DFT results

When rhombohedral Pb3 S4 Sn1 [R-3m] is calculated with PET-OMAD-S (machine-learned potential), the lowest optical phonon at the zone centre (negative if imaginary) is 36.83 cm⁻¹. We ran DFT-r2SCAN on Sr5CaO6 [C2/m] and found that its lowest optical phonon at the zone centre (negative if imaginary) is 112.7 cm⁻¹.